crystal  space group  theory  shear modulus (Hill average) [GPa]  Young's modulus (Hill average) [GPa]  energy of mixing from In2PAs and Ga2PAs in the Pmn21 structure [meV/atom]  Poisson's ratio (Hill average)  Vickers hardness (empirical estimate) [GPa]  longitudinal speed of sound in a polycrystal [km/s]
InGa3P2As2  Pm  PET-OMAD-S (machine-learned potential)  36.18  92.23  11.16  0.274  5.464  4.872